First-principles data

crystal  space group  system  theory  enthalpy relative to the hcp structure [meV/atom]
Y  Fm-3m, No. 225  P = 6 GPa  MEAM (force field)  49.55